compound  symmetry  system  method  result
SrPdAs  P63/mmc, #194  -  optB88-vdW  lowest q = 0 optical phonon frequency ν_opt (minus sign if imaginary) 61.24 1/cm
SrH2CaO2BrCl  Cm, #8  at the lattice parameters of SrH2PbO2BrCl  r2SCAN  lowest q = 0 optical phonon frequency ν_opt (minus sign if imaginary) 51.97 1/cm; mean clamped-ion dielectric constant 2.816; directionally averaged long-wavelength refractive index 1.678
V4MoAl  P4/mmm, #123  P = 6 GPa  MACE-MPA-0 (machine-learned potential)  lowest q = 0 optical phonon frequency ν_opt (minus sign if imaginary) 93.55 1/cm
IrPdSi2  Pmc21, #26  -  PBEsol  lowest q = 0 optical phonon frequency ν_opt (minus sign if imaginary) 93.03 1/cm; λ_ep 0.395; mean free path l_e of conduction electrons at 300 K 5.867 nm
Ti4Si2CN  P-3m1, #164  -  PBEsol  lowest q = 0 optical phonon frequency ν_opt (minus sign if imaginary) 123.0 1/cm
SrNi2Al9  P6/mmm, #191  -  PBEsol  lowest q = 0 optical phonon frequency ν_opt (minus sign if imaginary) 56.56 1/cm
Cs2Pd2PtSe4  Fmmm  +1.5% biaxial strain in the (010) plane, other dimensions held  PBEsol  lowest q = 0 optical phonon frequency ν_opt (minus sign if imaginary) 40.86 1/cm
ScTiRh  P-62m  -  PET-OMAD-S (machine-learned potential)  lowest q = 0 optical phonon frequency ν_opt (minus sign if imaginary) 72.78 1/cm
Ba2RhTaO6  Fm-3m, #225  -  r2SCAN  lowest q = 0 optical phonon frequency ν_opt (minus sign if imaginary) 125.3 1/cm; lattice thermal conductivity at 300 K, averaged over x, y and z 9.997 W/(m·K)
YRh3B2  P6/mmm  -  PET-MAD-S 1.6 (machine-learned potential)  lowest q = 0 optical phonon frequency ν_opt (minus sign if imaginary) 86.60 1/cm
Mo2Co2PtNi  P4/mmm, #123  -  PET-OMat-S (machine-learned potential)  lowest q = 0 optical phonon frequency ν_opt (minus sign if imaginary) 82.65 1/cm
PtPdCd  C2/m, #12  -  PBEsol  lowest q = 0 optical phonon frequency ν_opt (minus sign if imaginary) 88.45 1/cm
LiZnAs  P63/mmc, #194  -  PET-OMAD-S (machine-learned potential)  lowest q = 0 optical phonon frequency ν_opt (minus sign if imaginary) -100.7 1/cm
Ga2Al4Sb3As3  Pmm2, #25  -  PET-OMAD-S+D3(BJ) (machine-learned potential)  lowest q = 0 optical phonon frequency ν_opt (minus sign if imaginary) 43.93 1/cm
Sc3NiAl5  P-62m  -  HSE06  lowest q = 0 optical phonon frequency ν_opt (minus sign if imaginary) 156.2 1/cm
V2GaC  R3m  -  PBEsol  lowest q = 0 optical phonon frequency ν_opt (minus sign if imaginary) 125.0 1/cm